Calculated properties

compound, method, remark, real part of the refractive index at 633 nm
non-crystalline SnO₂-doped In₂O₃ (18.2 mol% SnO₂), r²SCAN with HSE06's shift, a learned potential made the glass, 2.154
non-crystalline C₂₀N₃₄Si₄₆ (2.993 g/cm3), r²SCAN with HSE06's shift, a learned potential made the glass; this method failed a lab check: refractive index, 2.399
amorphous In33Zn30Al23Ga14 oxide, r²SCAN with HSE06's shift, a learned potential made the glass, 1.934
amorphous In38Sn36Al26 oxide, r²SCAN with HSE06's shift, a learned potential made the glass, 1.990